When the reaction OH* + phenol → OPh* + H2O on amorphous SiO2 with 4.1 OH/nm² (1.45 nm² supercell, gas pressure 10 Pa) is calculated with transition-state theory on optB88-vdW//r2SCAN+rVV10 (remark: not checked against measurements; one patch of a glass that a learned potential made; the slab has a lower form), the Arrhenius-form activation energy for release of the gaseous product from the surface at 250 °C is 0.46 eV and the log10 k in s⁻¹ for the product desorption step at 250 °C is 11.2.

We ran transition-state theory on r2SCAN+rVV10 on the reaction O-H* + HfCpCl3 → O-Hf(C5H5)Cl2* + HCl (HfCpCl3 = trichloro(cyclopentadienyl)hafnium) on O-covered TiN(111) (1 ML O in the sites the next N layer would occupy), 1/3 of the O carrying H (0.93 nm² supercell, gas pressure 10 Pa) (remark: not checked against measurements; other bonds change too) and found that its Arrhenius-form activation energy for release of the gaseous product from the surface at 250 °C is 0.31 eV, its log10 of the frequency factor for desorption of the gaseous product in s⁻¹ at 250 °C is 14.8 and its log10 k in s⁻¹ for the product desorption step at 250 °C is 11.8.

When the reaction [C5H7O2]* + Mo(cht)(CO)3 → [C5H7O2]Mo(cht)(CO)2* + CO (Mo(cht)(CO)3 = tricarbonyl(cycloheptatriene)molybdenum) at a full inhibitor layer of acetylacetone (enol) (bound by Hacac + OH* → C5H7O2* + H2O; 3.6 per nm²) on amorphous Al2O3 with 7.2 OH/nm² (1.11 nm² supercell, gas pressure 10 Pa) is calculated with transition-state theory on ωB97M-V//r2SCAN+rVV10 (remark: not checked against measurements; one patch of a glass that a learned potential made; the separated products may be too high; the slab has a lower form; with estimated vibrations), the Arrhenius-form activation energy for release of the gaseous product from the surface at 250 °C is 0.48 eV and the log10 k in s⁻¹ for the product desorption step at 250 °C is 9.7.

We ran transition-state theory on optB88-vdW//r2SCAN+rVV10 on the reaction [C4H10O3P]H* + Hf(NMe2)4 → [C4H10O3P]Hf(NMe2)3* + HNMe2 (Hf(NMe2)4 = tetrakis(dimethylamido)hafnium) at a full inhibitor layer of butylphosphonic acid (bound by BuPO3H2 + OH* → PC4H10O3* + H2O; 3.4 per nm²), less one molecule per cell, on amorphous TiO2 with 4.1 OH/nm² (1.46 nm² supercell, gas pressure 10 Pa) (remark: not checked against measurements; an upper limit; one patch of a glass that a learned potential made; the reference layer relaxed to a lower form; with estimated vibrations) and found that its Arrhenius-form activation energy for release of the gaseous product from the surface at 250 °C is 0.71 eV, its log10 k in s⁻¹ for the product desorption step at 250 °C is 10.7 and its log10 of the probability of reaction per gas-surface collision at 250 °C is 0.0.